{"compound": "monoclinic zirconium oxide", "space_group": "P2₁/c", "system": "interstitial C atom (Cᵢ), charge +2, atom: Zr with 7 O at 2.03 to 2.28 Å and 1 C at 2.64 Å, 2.6 Å from the defect", "method": "HSE06 ΔSCF on r2SCAN geometries", "remark": "such values missed their lab check, which had only other elements", "binding-energy shift of the Zr 3d photoemission peak from its position in the defect-free material [eV]": 0.69}